{"compound": "ordered Ta0.5Nb0.5Se4", "space_group": "P422", "method": "r2SCAN", "remark": "doubtful: it includes the strain energy of another functional's geometry", "energy relative to the composition-weighted average of TaSe4 and NbSe4 in their P4/mcc forms [meV/atom]": -0.807}
{"compound": "ordered Hg0.5Zn0.5S(10-10) surface", "space_group": "P6_3mc", "system": "3.4 Å thick layer", "method": "r2SCAN", "ionization energy [eV]": 5.64}
{"compound": "BiCuSeO", "space_group": "P4/nmm", "system": "substitutional bromine on the selenium site, 1-in-8 replacement", "method": "PBEsol", "lattice parameter a [Å]": 3.955, "unit-cell parameter c [Å]": 8.917, "average distance from the dopant site to its 4 nearest neighbors [Å]": 3.107, "lattice volume change on a per-atom basis [%]": 3.281}
{"compound": "rock-salt BaO", "space_group": "Fm-3m", "method": "WC", "computed minimum direct band gap [eV]": 1.947, "experimental value": "smallest direct gap = 3.98 eV (NaCl type, single crystal, 2 K, direct gap at X point)"}
{"compound": "chalcostibite copper antimony disulphide(100) surface", "system": "12.0 Å thick layer", "method": "r²SCAN+rVV10", "γ_surf [J/m^2]": 0.63}
{"compound": "CdBe4Au3", "space_group": "R3", "system": "substitutional zinc on the beryllium site (13-fold site), doped with 6.25% zinc", "method": "PBE", "near-Fermi-level density of states (DOS, window half-width ≈ 0.4 eV) [states/eV per atom]": 0.211}
{"compound": "ordered Sn0.2Si0.7Ge0.1", "space_group": "Cm", "method": "GFN1-xTB (tight binding)", "cell volume per atom [Å3/atom]": 23.9}
{"compound": "InAl3N3As", "space_group": "P3m1", "system": "neutral As-on-Al antisite (next to 1 N), under +3% of biaxial strain in the (0001) plane (on the ordered crystal's own axes), 32-atom cell", "method": "PBE", "near-Fermi-level density of states (DOS, window half-width ≈ 0.4 eV) [states/eV per atom]": 0.075}
{"compound": "NaTlGa2Te4", "space_group": "I422", "method": "r2SCAN", "incompressibility [GPa]": 25}
{"compound": "TiSnS2Te2", "system": "two-dimensional (2D) nanosheet", "method": "PW91", "near-Fermi-level density of states (DOS, window half-width ≈ 0.4 eV) [states/eV per atom]": 0.359}
{"compound": "ordered Si1.5Ge0.5C(110) surface", "space_group": "C222_1", "system": "13.7 Å thick layer", "method": "HSE06@PBE", "computed minimum direct band gap [eV]": 1.333}
{"compound": "C38-type manganese aluminum germanide(100) surface", "system": "3.8 Å thick layer", "method": "PBEsol", "near-Fermi-level density of states (DOS, window half-width ≈ 0.2 eV) [states/eV per atom]": 0.821, "spin polarization near the Fermi level [%]": -32.65, "largest single-site spin moment (m_max) [Bohr magnetons]": 2.760}
{"compound": "SnSeS(110) surface", "space_group": "Imma", "system": "13.5 Å thick layer", "method": "r2SCAN", "electron affinity χ [eV]": 5.28}
{"compound": "NiCuAl2(110) surface", "space_group": "P4/mmm", "system": "8.2 Å thick layer", "method": "PBE", "WF [eV]": 4.67}
{"compound": "Bi4Se3Te3", "space_group": "Cm", "system": "Ge substituting for Bi (site 3 of 4), 1 in 12", "method": "HSE06", "computed max. energy gap near EF [eV]": 0.253, "computed gap between the highest occupied and lowest unoccupied levels [eV]": 0.000}
{"compound": "SiGe3S4Se4", "space_group": "P1", "system": "neutral sulfur vacancy (site 4 of 4), 36-atom supercell", "method": "LDA", "mean radial shift ⟨Δr⟩ of the defect's first neighbours (negative if inward) [Å]": -0.320, "largest displacement of a host atom [Å]": 0.572}
{"compound": "ordered Ge1.5Sn1.5N4", "space_group": "Pm", "method": "MACE-MPA-0 (machine-learned potential)", "formation enthalpy [eV/atom]": 0.09}
{"compound": "ZnFeTe2", "space_group": "P-3m1", "system": "(11-20) surface, 10.4 Å film", "method": "PBE", "remark": "doubtful", "near-Fermi-level density of states (DOS, window half-width ≈ 0.2 eV) [states/eV per atom]": 0.616}
{"compound": "Hf2SiGeO8", "space_group": "Immm", "method": "SCAN", "CBM effective mass [m_e]": 0.41}
{"compound": "CaGa2As2", "space_group": "R-3m", "system": "substitutional germanium on the gallium site, 1-in-14 replacement", "method": "LDA", "computed gap between the highest occupied and lowest unoccupied levels [eV]": 0.000}
{"compound": "Ga2Al2SiO8", "space_group": "C2/m", "system": "neutral oxygen vacancy (next to 2 Al and 1 Si), 26-atom supercell, referenced to the pure elements", "method": "SevenNet-l3i5 (machine-learned potential)", "ΔEf [eV]": 6.87}
{"compound": "zirconium(IV) oxide", "space_group": "P4_2/nmc", "system": "neutral zirconium self-interstitial, 48-atom supercell", "method": "PW91", "computed max. energy gap near EF [eV]": 2.302, "computed gap between the highest occupied and lowest unoccupied levels [eV]": 1.210, "experimental value": "undoped ZrO2 (tetragonal, P42/nmc): band gap = 5.8 eV"}
{"compound": "CoCu", "space_group": "C2/m", "method": "PBE", "lattice parameter a [Å]": 9.077, "b [Å]": 2.520, "unit-cell parameter c [Å]": 4.422, "theoretical density [g/cm3]": 8.873, "mean NN distance [Å]": 2.443, "angle β between the conventional lattice vectors a and c [°]": 115.0}
{"compound": "Ti2Ni2GeSi", "space_group": "Pmn2_1", "method": "MACE-MPA-0 (machine-learned potential)", "cell volume per atom [Å3/atom]": 13.7}